Calculated properties

Compound  Symmetry  System  Functional  Remark  Result
hexagonal lanthana  P-3m1  complex of a La vacancy and H in an interstitial position  HSE  -  (2-/4-) level relative to the valence band maximum 4.11 eV; (2-/4-) level's depth below the conduction band minimum 1.19 eV
silver zinc phosphate  P21  O vacancy, position 2a, x/a = 0.23, y/b = 0.17, z/c = 0.68  HSE  further charges may be stable  (2+/0) level relative to the valence band maximum 1.47 eV; (2+/0) level's depth below the conduction band minimum 2.42 eV